First-principles data

When monoclinic BPS₂O₂ [C2] is calculated with MACE-MPA-0 (machine-learned potential) (remark: doubtful: the cell and its end members may not have kept one structure), the excess enthalpy over a mechanical mixture of I4̄ BPO₄ and I4̄ BPS₄ is 172.6 meV per atom.